Computed values

DFT-PBE gives Zr10NiSnSb4 (space group I422) an average volume per atom of 21.6 Å^3/atom.